Simulation summary

Ta adatom on Ni(111) by RPBE → shortest adatom–Ni bond length at the global-minimum site 2.26 Å, zad − z_top(clean) at the lowest-energy site 1.66 Å, net Bader charge at the lowest-energy adsorption site 0.82 e, absolute Hirshfeld spin moment of the adatom at its most stable site 0.20 μ_B, relative energy of the hcp site with respect to the fcc site -0.100 eV
isolated Ru adatom on 2 ML of pseudomorphic Ni on Cu(111) by PBEsol (remark: the added element's arrangement is assumed) → shortest distance to an Ni atom at the transition state of the lowest-barrier hop 2.25 Å, adatom height at the transition state of the easiest hop, relative to the clean surface's outermost atom 1.65 Å, q_Bader at the saddle point of the easiest hop 0.05 e, adatom spin moment magnitude (Hirshfeld) at the lowest-barrier hopping saddle point 2.18 μ_B